Computed values

Calculations on Mg₃Ag₂Zn₉ (space group Immm) with r2SCAN meta-GGA yield a dip position in the reflection spectrum of 470 nm and a R at the reflectance dip of 73 %.
With r2SCAN meta-GGA, we obtain for Nb₂NiGa₃ (space group P6₃/mmc) a dip position in the reflection spectrum of 740 nm and a R at the reflectance dip of 50 %.
With r²SCAN+rVV10, we obtain for ScSe₃ (space group Cmcm) a dip position in the reflection spectrum of 530 nm and a R at the reflectance dip of 35 %.
With r2SCAN meta-GGA, we obtain for SrAuIn (space group P-62m) a dip position in the reflection spectrum of 400 nm and a R at the reflectance dip of 42 %.
Calculations on Yb2BeSi3 (space group Fmmm) with r2SCAN meta-GGA yield a dip position in the reflection spectrum of 700 nm and a R at the reflectance dip of 40 %.
Calculations on ZrTi3Fe2 (space group P4/mmm) with r2SCAN meta-GGA yield a dip position in the reflection spectrum of 410 nm and a R at the reflectance dip of 51 %.
Calculations on MgCuAu₂ (space group Fm-3m) with r2SCAN meta-GGA yield a dip position in the reflection spectrum of 520 nm and a R at the reflectance dip of 65 %.
With r2SCAN meta-GGA, we obtain for Hf₅Ru₄In (space group P4/mmm) a dip position in the reflection spectrum of 430 nm and a R at the reflectance dip of 46 %.
Calculations on NdAl2Ge2 (space group P-3m1) with r2SCAN meta-GGA yield a dip position in the reflection spectrum of 650 nm and a R at the reflectance dip of 41 %.
With r2SCAN meta-GGA, we obtain for NdRu₃B₂ (space group P6/mmm) a dip position in the reflection spectrum of 520 nm and a R at the reflectance dip of 42 %.
With r2SCAN meta-GGA, we obtain for Hf₄BiSbAs₂ (space group P-6m2) a dip position in the reflection spectrum of 540 nm and a R at the reflectance dip of 43 %.
With r²SCAN+rVV10, we obtain for Au₂InGaTe₄ (space group I-4) a dip position in the reflection spectrum of 510 nm and a R at the reflectance dip of 30 %.
With r2SCAN meta-GGA, we obtain for HfAsTe (space group Immm) a dip position in the reflection spectrum of 440 nm and a R at the reflectance dip of 37 %.
With r2SCAN meta-GGA, we obtain for YMgRh₄Ga₂ (space group P4/mmm) a dip position in the reflection spectrum of 470 nm and a R at the reflectance dip of 43 %.
Calculations on Zr₂Pd₃ (space group I4/mmm) with r2SCAN meta-GGA yield a dip position in the reflection spectrum of 540 nm and a R at the reflectance dip of 34 %.
With r2SCAN meta-GGA, we obtain for Mg₃InSn₄ (space group P4/mmm) a dip position in the reflection spectrum of 390 nm and a R at the reflectance dip of 77 %.
Calculations on LaNiRh (space group Imma) with r2SCAN meta-GGA yield a dip position in the reflection spectrum of 480 nm and a R at the reflectance dip of 50 %.
With r2SCAN meta-GGA, we obtain for SrAg₂SnSi (space group I4mm) a dip position in the reflection spectrum of 660 nm and a R at the reflectance dip of 34 %.
Calculations on MgFe₆Ge₆ (space group P6/mmm) with r2SCAN meta-GGA yield a dip position in the reflection spectrum of 480 nm and a R at the reflectance dip of 47 %.
With r2SCAN meta-GGA, we obtain for PtSnSi (space group R-3m) a dip position in the reflection spectrum of 490 nm and a R at the reflectance dip of 54 %.
With r2SCAN meta-GGA, we obtain for TiVMoCo (space group P4mm) a dip position in the reflection spectrum of 440 nm and a R at the reflectance dip of 57 %.
Calculations on Pd₂NiGa (space group Fm-3m) with r2SCAN meta-GGA yield a dip position in the reflection spectrum of 620 nm and a R at the reflectance dip of 43 %.
With r2SCAN meta-GGA, we obtain for BaZnGa₂ (space group R-3m) a dip position in the reflection spectrum of 470 nm and a R at the reflectance dip of 45 %.
Calculations on CaAlGe (space group P-6m2) with r2SCAN meta-GGA yield a dip position in the reflection spectrum of 680 nm and a R at the reflectance dip of 29 %.
With r2SCAN meta-GGA, we obtain for Y₃Pd₂Au₃ (space group P-62m) a dip position in the reflection spectrum of 530 nm and a R at the reflectance dip of 42 %.
Calculations on LaBi2Cu2O4S2 (space group I4/mmm) with r²SCAN+rVV10 yield a dip position in the reflection spectrum of 510 nm and a R at the reflectance dip of 18 %.
Calculations on Y6MgS8 (space group Fm-3m) with r2SCAN meta-GGA yield a dip position in the reflection spectrum of 460 nm and a R at the reflectance dip of 4 %.
Calculations on LaPtH₅ (space group C2/c) with r2SCAN meta-GGA yield a dip position in the reflection spectrum of 410 nm and a R at the reflectance dip of 20 %.
Calculations on D024 TiPd₃ with r2SCAN meta-GGA yield a dip position in the reflection spectrum of 470 nm and a R at the reflectance dip of 62 %.
With r2SCAN meta-GGA, we obtain for ScPd₉Ga₂ (space group P4/mmm) a dip position in the reflection spectrum of 650 nm and a R at the reflectance dip of 55 %.
With r2SCAN meta-GGA, we obtain for Sr₂Pt₂Zn₃ (space group C2/m) a dip position in the reflection spectrum of 420 nm and a R at the reflectance dip of 38 %.
Calculations on LaMgPd₂Al (space group P4/nmm) with r2SCAN meta-GGA yield a dip position in the reflection spectrum of 410 nm and a R at the reflectance dip of 37 %.